Within PBEsol on rescaled r2SCAN geometries, one F atom captured by the Ta monovacancy in CTa2 (#164) (fluorine with 3 Ta in its first coordination shell) (remark: not checked against measurements) is found to have an interstitial F–vacancy binding energy without zero-point correction (positive = attractive) of 2.84 eV and a vacancy trap binding energy for the fluorine interstitial (attraction positive, r2SCAN ZPVE included) of 2.88 eV.